DFT results

a-InGaZnO (In:Ga:Zn = 1:2:1), Zn atom (bonded to 4 O; 3.90 Å from the defect) (the lower in coupling of 2 such) at an O vacancy (charge +2; the missing O was bonded to 1 In, 2 Ga and 1 Zn; nearest metals Ga at 2.4 Å, Zn at 2.5 Å, In at 2.5 Å, Ga at 2.8 Å and Ga at 3.6 Å); LAK on r2SCAN geometries (remark: such values missed their lab check; a learned potential made the glass); C_Q(⁶⁷Zn) -14.9 MHz
ZrO2:(La,Ta) in the polar Pca2₁ phase, on 12.5% and 12.5% of cation sites respectively, stress-free, one quasi-random Zr24La4Ta4O64 cell, single domain, axis 1 the long one and 3 along the polarization as counted from fluorite; r²SCAN (remark: not checked against measurements; the polar phase is strongly distorted; uncertain, as one strain is very soft); piezoelectric modulus d31 -16.3 pm/V; piezoelectric modulus d32 0.0 pm/V; piezoelectric modulus d15 -69.2 pm/V; piezoelectric modulus d24 -0.8 pm/V
W at the CSL interface of Ru(0001) with two graphene layers, one solute atom per 0.82 nm², matched at 13:16 surface cells, rotated by 13.9°, graphene strained by -1% and -1%; r2SCAN+rVV10 (remark: the same calculation in r2SCAN missed its lab check; an idealized interface, with no sites tried inside the graphene); W_sep(with solute) − W_sep(clean) per solute atom (Rice-Wang, solute on the graphene fracture surface) 8.37 eV; change in the work of separation per area (solute on the graphene fracture surface) 1.64 J/m²
rearranged model of amorphous InGaZnO4 with OH termination in which fluorine replaces 6.9 OH groups per square nanometer, reaction OH(surface) + HF(g) → F(surface) + H2O(g), 1.16 nm² cell; rev-vdW-DF2//r2SCAN+rVV10 (remark: not checked against measurements; one patch of a glass that a learned potential made); cumulative average reaction energy up to this coverage, starting from zero -0.11 eV; interval-averaged reaction energy (coverage from 5.2/nm² to the current coverage) 0.04 eV
CH3OH* + O* → CH3O* + OH* on Mo(321); rev-vdW-DF2 (remark: not checked against measurements); ΔE_rxn (species adsorbed separately) -0.95 eV
a-InGaZnO (In:Ga:Zn = 2:2:1), O atom (bonded to 1 In, 1 Ga and 2 Zn; 3.81 Å from the defect) at interstitial H (charge -1; as H on metal; nearest metals Ga at 1.7 Å, Zn at 1.8 Å, Zn at 2.7 Å, Ga at 3.0 Å and Ga at 3.1 Å); HSE06 on r2SCAN geometries (remark: such values missed their lab check; a learned potential made the glass; usually not the lowest form at this charge); ¹⁷O C_Q 4.74 MHz
Ca3Rh8B6 (Fmmm), r2SCAN structure, axes a < b < c; LAK + Boltzmann transport with a constant mean free path (remark: not checked against measurements); three-axis average of the transverse orbital MR at a field-mean free path product of 100 T nm 2.3 %; three-axis average of the transverse orbital MR at a field-mean free path product of 1000 T nm 62 %; relative resistivity change from orbital motion in a longitudinal magnetic field, averaged over three axes at Bℓ = 100 T nm 0.52 %; relative resistivity change from orbital motion in a longitudinal magnetic field, averaged over three axes at Bℓ = 1000 T nm 9.3 %
β-Si3N4 (P63/m), interstitial C, charge 0, Cs symmetry; PBEsol at r2SCAN's lattice; C-N bond distance at the defect site 1.393 angstrom
pristine (100) facet of Cu, ordered monolayer of the alkyne C20H38 (R-C≡CH → RCC* + ½ H2, R = octadecyl), 4.51 molecules per nm², 2 per cell; optB88-vdW on rev-vdW-DF2 geometries (remark: this kind of calculation missed its lab check; such changes were mostly too negative; noisy by about 0.05 eV); change in work function after coating (Δφ) -1.66 eV
WSi2 (I4/mmm), Mo-for-Si substitution; optB86b-vdW on r2SCAN geometries (remark: not checked against measurements; may not be converged with the cell's size); solution energy of Mo relative to bulk Mo and bulk Si 3.49 eV
initially clean (100) surface of TiN after 5.6 N per nm² have each been replaced by 3 Cl, 0.71 nm² cell; r2SCAN+rVV10 (remark: a rebuilt layer, which a real surface needn't reach); average net charge from Bader analysis per added Cl atom coordinated by 2 Ti and located over 0.6 Å lower than at least one of them -0.65 e; mean bonded Cl–Ti interatomic distance for introduced chlorine (coordinated by 2 Ti, at least one exceeding its height by more than 0.6 Å) 2.475 angstrom
hydroxylated wurtzite ZnO(0001), with 5.6 bridging OH per nm², O atom (in ClMoO2; bonded to Mo) of the adsorbed product of the step O-H* + MoO2Cl2 → O-MoO2Cl* + HCl, coverage 0.92 per nm²; r2SCAN on r2SCAN+rVV10 geometries (remark: the slab has an unscreened polarization field; the product may have lower forms); Bader atomic charge q(O) in the electronic ground state -0.82 e